First-principles data

The point defect Ce$_\text{C}$ in cubic C [Fd-3m, No. 227] (charge state q = 0) was studied in HSE06 (partly with r2SCAN force constants) + T-matrix and Boltzmann transport (remark: the same calculation in r2SCAN missed its lab check; from a small supercell, whose images affect the defect strongly), where its threshold defect concentration (10% decrease in lattice thermal conductivity κ$_{lat}$, 300 K) equals 1.2e+18 per cm³ and its threshold defect concentration (50% decrease in lattice thermal conductivity κ$_{lat}$, 300 K) equals 1.4e+19 per cm³.

Within HSE06+rVV10 on r2SCAN+rVV10 geometries, 1T-HfS$_2$ monolayer, free-standing, with adjacent upper-face and lower-face S vacancies at minimum separation and one Co atom (remark: not checked against measurements) is found to have a through-plane migration barrier across the sheet from the landing site of 1.52 eV.

Within rev-vdW-DF2, CH2 adsorbed on bare NiAl(110) (coverage 1.08 per nm², intact) is found to have a minimum C-Ni distance between adsorbate C and surface Ni of 1.98 Å.

Within a collision-limit estimate on ωB97M(2)//PBE0-D3(BJ), the gas-phase reaction YCl → Y + Cl (remark: not checked against measurements) is found to have an upper bound on log10(k∞/s⁻¹) at 200 °C of -41.4, an upper bound on log10(k∞/s⁻¹) at 300 °C of -31.5 and an upper bound on log10(k∞/s⁻¹) at 400 °C of -24.6.

An O atom (bonded to 1 In and 3 Zn; 2.93 Å from the defect) at interstitial H (charge -1; as H on metal; nearest metals Zn at 1.7 Å, In at 2.0 Å, Zn at 3.0 Å, In at 3.0 Å and Zn at 3.5 Å) in non-crystalline In–Ga–Zn oxide with [In]:[Ga]:[Zn] = 2:1:3 was studied in LAK on r2SCAN geometries (remark: such values missed their lab check; a learned potential made the glass; usually not the lowest form at this charge; the sign means little, as η is near 1), where its C_Q(¹⁷O) equals -2.50 MHz.

epitaxial Pd strained to the in-plane lattice of Nb(100) (film thickness of 2 monolayers) was studied in r2SCAN+rVV10, where its work function, φ equals 4.60 eV, its shortest distance between the first layer and substrate Nb atoms equals 2.66 Å, its net atomic charge from Bader analysis, per first-layer atom equals -0.67 e, its magnitude of the Hirshfeld spin moment per top-layer atom equals 0.00 Bohr magnetons and its E$_d$ − E$_F$ of the surface layer equals -1.74 eV.

Within one-shot HSE06 on r2SCAN+rVV10 orbitals and geometries, a substrate-free ZrO$_2$ film 2 cation layers thick, cut parallel to the (-111) plane of the monoclinic P21/c crystal (H$_2$O coverage of 4 per 44 Å² on each side) (remark: this method missed its lab check; some molecules are loosely bound and turn easily; sensitive to the arrangement of H; the k-mesh can miss a band edge) is found to have an ionisation energy from the bulk band edge (mean of both faces) of 6.26 eV.

Within DFT-r2SCAN, the point defect Os$_\text{Hf}$ in monoclinic HfO$_2$ [P2$_1$/c, No. 14] (spin state with total moment 1 μB for defect charge +3 and 2 μB for defect charge +2) is found to have a ΔQ (+3/+2) of 1.90 amu^½ Å and a peak atomic displacement for the +3/+2 charge-state pair of 0.09 Å.

a peroxide-type STH defect (q = +2) in a-InGaZnO (In/Ga/Zn = 3/1/1) (on atoms within a few Å of an O site at the top of the valence band, originally bonded to Zn at 1.98 Å, Ga at 2.01 Å, In at 2.14 Å, In at 2.27 Å) was studied in HSE06 (relaxed in HSE06) (remark: a learned potential made the glass; not checked against measurements, and a related check on crystals missed; one site in one model), where its effective Hubbard correlation energy U of the defect equals -0.72 eV.

Within r2SCAN+rVV10, the reaction [C4H8O]* + Ru(dmbd)(CO)3 → [C4H8O]Ru(dmbd)(CO)2* + CO (Ru(dmbd)(CO)3 = tricarbonyl(2,3-dimethylbutadiene)ruthenium) at a full inhibitor layer of butanal (bound by butanal → C4H8O*; 0.9 per nm²) on amorphous Si$_3$N$_4$, surface groups: 4.3 NH$_2$/nm² + 4.3 NH/nm² (cell footprint 1.16 nm²) (remark: not checked against measurements; a spectator ligand has slipped on or left its metal; its edge-sharing tetrahedra may be unusually reactive; one patch of a glass that a learned potential made; the slab has a lower form) is found to have a reaction energy from the separated reactants to the adsorbed products of 1.78 eV and an overall reaction energy, separated reactants to separated products of 2.00 eV.

O_As at the (110) APB in cubic aluminum arsenide (AlAs) [F-43m, No. 216] (after shear displacement parallel to the boundary plane, starting from the ideal structure, defect charge q = +1) was studied in PBEsol on r2SCAN geometries (remark: not checked against measurements; the reference site may not be converged; the charge may not stay on the guest), where its E$_{seg}$ at the site nearest the fault plane, negative for binding equals -0.653 eV.

Within DD-RSH-CAM, the point defect Fe$_\text{i}$ in h-BN [P6$_3$/mmc, No. 194] (remark: a lower state may be missing; this method missed its lab check on levels) is found to have a zero-phonon line (ZPL) for electron capture at q = +2 of 4.24 eV, a relaxation energy for electron capture in charge state +2 of 0.49 eV, a mean phonon energy ħω for electron capture at q = +2 of 126 meV, a S (Huang–Rhys, lower bound) for e⁻ capture at q = +2 of 3.9, a classical energy barrier to non-radiative electron capture by the defect in charge state +2 of 7.10 eV and an emission peak energy for radiative electron capture in charge state +2 of 3.75 eV.

The reaction O-H* + AlMe2(OiPr) → O-AlMe(OiPr)* + CH4 (first ligand exchange) on a-SiO$_2$ with 4.1 OH/nm² (cell cross-section 1.45 nm² parallel to the surface) was studied in ωB97M-V//r2SCAN+rVV10 (remark: r2SCAN+rVV10 missed its lab check on barriers; one patch of a glass that a learned potential made; the reference surface relaxed to a lower form), where its activation energy from the adsorbed state equals 0.84 eV, its TS energy vs. separated reactants equals -0.91 eV and its reverse barrier height with respect to the products in their adsorbed state equals 1.45 eV.

Within CCSD(T)//ωB97X-D3(BJ), the gas-phase dissociation CoF2(OH) → CoF2 + OH (remark: not checked against measurements) is found to have a bond dissociation energy D_0 of 2.24 eV.

Within PBEsol on r2SCAN geometries, lithium replacing platinum at the intrinsic stacking fault on the (111) plane in cubic Pt [Fm-3m, No. 225] (remark: not checked against measurements) is found to have an E$_{seg}$ at the site nearest the fault plane, negative for binding of 0.026 eV and a segregation energy at the lowest-energy site near the fault (negative = bound) of -0.046 eV.

Within harmonic transition-state theory on r2SCAN+rVV10//rev-vdW-DF2, the reaction O2* → 2 O* on Ru(10-15) precovered with 5.9 C2H5 per nm² (1.35 nm² cell) (remark: the same calculation in rev-vdW-DF2 missed its lab check on clean surfaces' barriers; it may split as it lands; the layer has a lower arrangement that the search missed; the layer rearranges into a higher form than its reference, and a lower one may exist; the search may have missed a lower arrangement of the layer) is found to have a log10 of the rate constant of the forward reaction in s⁻¹ at 200 °C of 12.0, a log10 of the rate constant of the forward reaction in s⁻¹ at 300 °C of 12.2 and a log10 of the rate constant of the forward reaction in s⁻¹ at 400 °C of 12.4.

Within PBEsol ΔSCF on r2SCAN+rVV10 geometries, a C atom (in C6H18HfN3; bonded to 3 H and N; one of 6 alike) of the adsorbed product of the step O-H* + Hf(NMe2)4 → O-Hf(NMe2)3* + HNMe2 on OH-terminated 4H-SiC(0001) (one OH per surface Si atom) (at a coverage of 1.02/nm²) (remark: not checked against measurements; an idealized termination; the product may have lower forms) is found to have a C 1s binding energy minus that of C bonded to 3 H and one N in Hf(NMe2)4 gas of -0.98 eV.

Within CCSD(T)//ωB97X-D3(BJ), the gas-phase dissociative electron attachment e⁻ + AlMe3(NHMe2) → AlMe2(NHMe2)⁻ + CH3 (remark: not checked against measurements) is found to have a thermodynamic energy threshold E$_{thr}$ at 0 K of 3.40 eV.

Within RPBE, a single B adatom on Ir(111) (remark: the same calculation in r2SCAN+rVV10 missed its lab check on barriers) is found to have an activation energy for adatom hopping along the easiest direction of 0.576 eV.

Within ωB97M-V//ωB97X-D3(BJ), gaseous TiF (name: titanium monofluoride) is found to have a first vertical ionization energy of 6.87 eV.

A C atom (in C2H6N; bonded to 3 H and N; one of 2 alike) of reacted Sn(NMe2)4 (split into C6H18N3Sn (on Rh) and C2H6N (on Rh)) on pristine rhodium (111) substrate (at a coverage of 1.01/nm²) was studied in RPBE ΔSCF on r2SCAN+rVV10 geometries (remark: its lab check passed, but had no case like this; other products may be lower), where its carbon 1s electron binding energy below the Fermi level after calibration against a single experimental peak equals 285.21 eV.

the reaction MoO* → Mo* + O* on Mo/N-terminated β-Mo2N(001) was studied in optB88-vdW//rev-vdW-DF2 (remark: the same calculation in rev-vdW-DF2 missed its lab check; the saddle has no imaginary mode on a rigid slab), where its reaction barrier measured from the adsorbed reactant equals 1.13 eV.

Within r2SCAN + T-matrix and Boltzmann transport, P on In's site in wurtzite InN [P63mc] (charge +2, no free-carrier scattering, 1e20 defects/cm³, averaged over directions) (remark: this method missed its lab check on dopants that give free carriers; the defect's scattering is probably a little low) is found to have a lattice thermal conductivity at 300 K with defect scattering from force-constant changes only of 62.3 W/(m K).

an adsorbed Cu monomer on the half-monolayer (2×1) phase of O on W(110) (O in threefold hollow sites) was studied in rev-vdW-DF2 (remark: the same calculation in r2SCAN+rVV10 missed its lab check on metal adatoms), where its E$_{ad}$, free-atom reference (negative for exothermic adsorption) equals -2.861 eV.

D022 Al$_3$Ti ((101)-oriented D0_22 single crystal, current direction [010], completely diffuse boundary scattering at the surfaces) was studied in r2SCAN + a Boltzmann size-effect model (remark: not checked against measurements; its bulk resistivity comes from a calculation that missed its lab check), where its thin-film resistivity at 295 K and 5 nm thickness equals 27.1 μΩ cm, its thin-film resistivity at 295 K and 10 nm thickness equals 18.6 μΩ cm and its thin-film resistivity at 295 K and 20 nm thickness equals 13.9 μΩ cm.

Within PBE0-D3(BJ)//ωB97X-D3(BJ), the gas-phase dissociative electron attachment e⁻ + triazole → C2H2N3⁻ (SMILES C1=NC=N[N]1) + H (parent molecule: 1,2,4-triazole) (remark: not checked against measurements) is found to have a thermodynamic energy threshold E$_{thr}$ at 0 K of 1.33 eV.

Within ωB97M-V//ωB97X-D3(BJ), the gas-phase dissociation InCl(OH2)⁻ (in loosely held pieces) → In(OH2)⁻ (as loosely held pieces) + Cl (remark: not checked against measurements) is found to have a dissociation energy (T = 0 K) of 4.67 eV.

Within PBEsol ΔSCF on r2SCAN+rVV10 geometries, a surface Zn atom (bonded to 3 O, and to C of the adsorbate; 1.7 Å below the adsorbate-free surface's top heavy atom) beside reacted MgCp2 (split into C5H5Mg (on O and Zn) and C5H5 (on In)) on clean a-InGaZnO$_4$ slab (at a coverage of 0.86/nm²) (remark: its lab check passed, but had no case like this; one small patch, and a learned potential made the glass; other products may be lower) is found to have a Zn 2p3/2 binding energy shift relative to the substrate peak of 0.37 eV.

Within ωB97M-V/SMD//B3LYP-D4, the Si(OSiH$_3$)$_2$Cl-OSiH$_3$ cluster model of SiO$_2$ at the second transition state of Si–O cleavage by HF(aq) with H$_3$O⁺(aq) (3 further explicit waters, etchant at 1 mol/L, its parts already together, associative path; at this point: H transfer) is found to have a bond order (Wiberg) of the Si–O linkage to the departing fragment of 0.48, an intrinsic atomic orbital (IAO) charge on the Si center of 1.83 e and a leaving-oxygen IAO charge of -0.90 e.

Within ωB97M-V/C-PCM//B3LYP-D4, Ge–O bond cleavage in GeH$_2$(SiH$_3$)-OH (a cluster model of SiGe) by H$_3$PO$_4$ in aqueous solution (3 extra explicit H2O, [etchant] = 1 M, associative alternative to the lowest pathway found) (remark: this method missed its lab check; rough, as a constrained structure stands in for a saddle) is found to have a free energy of activation ΔG$_{act}$ (25 °C, max. rise from reactants or any prior minimum) of 78.5 kJ/mol.

gaseous SiMe2(OH) (name: hydroxodimethylsilicon) was studied in ωB97X-D3(BJ), where its maximum Hirshfeld spin on an individual methyl ligand equals 0.10 and its Hirshfeld spin population on the hydroxo ligand equals 0.09.

Within scalar-relativistic MP2, a pair of neutral Te and Hf atoms in vacuum (state: lowest found, energy reference: free atoms) (remark: not checked against measurements; lacks spin-orbit coupling, which matters here) is found to have an interaction energy at a separation of 1.8 Å of 7.496 eV, an interaction energy at a separation of 2 Å of -0.177 eV, an interaction energy at a separation of 2.2 Å of -3.475 eV and an interaction energy at a separation of 2.4 Å of -4.501 eV.